ordered FeSe1.5S0.5 [Pc], metal: Al; r2SCAN+rVV10; reduction limit against Al 0.79 V; capacity for Al of the first step of reduction 141 mAh/g